{"formula": "one Hf atom on free-standing graphene with a divacancy whose 4 rim atoms are alternately substituted by N and O", "case": "at the transition state for crossing the sheet", "xc": "r2SCAN+rVV10", "remark": "the spin state depends on the k-mesh", "Hirshfeld moment of Hf [μB]": 0.87, "net spin moment [μB]": 1}